Computed values

## TiHfCN (P4/mmm), +1.5% biaxial strain in the (001) plane
MACE-MPA-0 (machine-learned potential) results
lowest q = 0 optical phonon frequency ν$_{opt}$ (minus sign if imaginary): 174.7 cm⁻¹

## Cd$_2$Hg$_3$S$_3$Se$_2$ (R3m)
MACE-MPA-0 (machine-learned potential) results
lowest q = 0 optical phonon frequency ν$_{opt}$ (minus sign if imaginary): 18.15 cm⁻¹

## GaB$_4$N$_3$P$_2$ (R3m)
GFN1-xTB (tight binding) results
lowest q = 0 optical phonon frequency ν$_{opt}$ (minus sign if imaginary): 107.4 cm⁻¹

## BaSrTi2O6 (P4mm), -1.5% biaxial strain in the (001) plane
DFT-PBEsol results
lowest q = 0 optical phonon frequency ν$_{opt}$ (minus sign if imaginary): 103.8 cm⁻¹
mean high-frequency relative permittivity: 6.083
n$_{avg}$ (long-wavelength limit, mean over directions): 2.466
Δn (n$_e$ − n$_o$): -0.146
measured: Ba0.5Sr0.5TiO3 (alloy, Pm-3m): electronic permittivity 5.37 (298 K, square of refractive index, film deposited at 0% OMR, refractive index squared), refractive index 2.45 (film, at 470 nm, 298 K)

## SnPtS$_4$ (P$\bar{3}$m1)
PBE+D3(BJ) results
lowest q = 0 optical phonon frequency ν$_{opt}$ (minus sign if imaginary): 33.98 cm⁻¹

## Ti$_4$AlGeC$_2$ (P$\bar{6}$m2)
PET-OMat-S (machine-learned potential) results
lowest q = 0 optical phonon frequency ν$_{opt}$ (minus sign if imaginary): 99.54 cm⁻¹

## CrSe$_2$ (P$\bar{3}$m1)
optB88-vdW results
lowest q = 0 optical phonon frequency ν$_{opt}$ (minus sign if imaginary): 137.7 cm⁻¹

## ScGaAl2N4 (Cm)
DFT-PBEsol results
lowest q = 0 optical phonon frequency ν$_{opt}$ (minus sign if imaginary): 171.9 cm⁻¹

## CaB$_6$ (Pm$\bar{3}$m)
PBEsol+SOC results
remark: doubtful: differences from other cells or methods may come from unequal k-meshes, smearings or other settings
lowest q = 0 optical phonon frequency ν$_{opt}$ (minus sign if imaginary): 120.5 cm⁻¹

## HfSiC2 (P3m1)
PET-MAD-S 1.6 (machine-learned potential) results
lowest q = 0 optical phonon frequency ν$_{opt}$ (minus sign if imaginary): 48.69 cm⁻¹

## La$_2$PtAlGe$_2$ (Imm2)
PET-OMAD-S (machine-learned potential) results
lowest q = 0 optical phonon frequency ν$_{opt}$ (minus sign if imaginary): 33.19 cm⁻¹

## NbCoPb (F-43m), +3% biaxial strain in the (110) plane
DFT-PBEsol results
lowest q = 0 optical phonon frequency ν$_{opt}$ (minus sign if imaginary): 158.8 cm⁻¹

## HfCrFe$_2$ (P4/mmm), -3.6% uniaxial strain along [001]
DFT (r2SCAN) results
lowest q = 0 optical phonon frequency ν$_{opt}$ (minus sign if imaginary): 114.8 cm⁻¹

## wurtzite CdS (P63mc), -0.8% biaxial strain in the (0001) plane
Stillinger-Weber (force field) results
lowest q = 0 optical phonon frequency ν$_{opt}$ (minus sign if imaginary): 96.80 cm⁻¹

## Cs$_3$CoF$_6$ (Fm$\bar{3}$m)
SevenNet-0 (machine-learned potential) results
remark: not the ground state
lowest q = 0 optical phonon frequency ν$_{opt}$ (minus sign if imaginary): -53.42 cm⁻¹

## AgNa$_3$O$_2$ (R$\bar{3}$m)
AM05 results
lowest q = 0 optical phonon frequency ν$_{opt}$ (minus sign if imaginary): -48.03 cm⁻¹

## AgO (P4$_2$/mmc), +0.75% biaxial strain in the (001) plane
DFT (LDA) results
lowest q = 0 optical phonon frequency ν$_{opt}$ (minus sign if imaginary): 117.7 cm⁻¹

## 2H-SiC, +2% biaxial strain in the (11-20) plane, other dimensions held
DFT-PBEsol results
lowest q = 0 optical phonon frequency ν$_{opt}$ (minus sign if imaginary): 252.1 cm⁻¹

## Nb$_2$CSi (R$\bar{3}$m)
PET-OMAD-S (machine-learned potential) results
lowest q = 0 optical phonon frequency ν$_{opt}$ (minus sign if imaginary): 150.4 cm⁻¹

## RbSr$_3$AsSe$_2$ (P4/mmm)
PET-OMat-S (machine-learned potential) results
lowest q = 0 optical phonon frequency ν$_{opt}$ (minus sign if imaginary): 15.92 cm⁻¹

## t-Te, +2% uniaxial strain along [1-100]
PBE+D3(BJ) results
lowest q = 0 optical phonon frequency ν$_{opt}$ (minus sign if imaginary): 79.96 cm⁻¹

## In$_2$Ga$_2$SSe$_3$ (P3m1)
PBE+D3(BJ) results
lowest q = 0 optical phonon frequency ν$_{opt}$ (minus sign if imaginary): 18.20 cm⁻¹

## thortveitite-type Mg$_2$As$_2$O$_7$, -1.6% uniaxial strain along [100]
DFT-PBEsol results
lowest q = 0 optical phonon frequency ν$_{opt}$ (minus sign if imaginary): -102.9 cm⁻¹
mean high-frequency relative permittivity: 3.252
n$_{avg}$ (long-wavelength limit, mean over directions): 1.803

## RbYAl8 (C2/m)
PET-OMAD-S (machine-learned potential) results
lowest q = 0 optical phonon frequency ν$_{opt}$ (minus sign if imaginary): 73.72 cm⁻¹

## GaN, +2% biaxial strain in the (0001) plane, other dimensions held
PET-MAD-S 1.6 (machine-learned potential) results
lowest q = 0 optical phonon frequency ν$_{opt}$ (minus sign if imaginary): 143.2 cm⁻¹

## Ti$_2$CSe$_2$ (I4/mmm), on the lattice of Ti2CS2
r2SCAN+rVV10 results
lowest q = 0 optical phonon frequency ν$_{opt}$ (minus sign if imaginary): 153.2 cm⁻¹

## Fe$_2$CoNi (Pmm2)
PET-OMat-S (machine-learned potential) results
lowest q = 0 optical phonon frequency ν$_{opt}$ (minus sign if imaginary): 30.49 cm⁻¹

## Sr$_2$N (R$\bar{3}$m)
PET-OMAD-S (machine-learned potential) results
lowest q = 0 optical phonon frequency ν$_{opt}$ (minus sign if imaginary): 104.7 cm⁻¹

## hcp Au
DFT-PBE results
lowest q = 0 optical phonon frequency ν$_{opt}$ (minus sign if imaginary): 34.46 cm⁻¹

## RbNaO$_8$I$_2$ (R3m)
MACE-MPA-0+D3(BJ) (machine-learned potential) results
remark: doubtful: it relaxed to a cell whose proportions differ from the given one's by over 8%
lowest q = 0 optical phonon frequency ν$_{opt}$ (minus sign if imaginary): -85.41 cm⁻¹

## GeSi$_2$ (Imm2), +1.6% biaxial strain in the (001) plane, other dimensions held
PET-OMAD-S (machine-learned potential) results
lowest q = 0 optical phonon frequency ν$_{opt}$ (minus sign if imaginary): 101.3 cm⁻¹

## TiBi (P6$_3$/mmc)
PET-OMat-S (machine-learned potential) results
lowest q = 0 optical phonon frequency ν$_{opt}$ (minus sign if imaginary): 97.90 cm⁻¹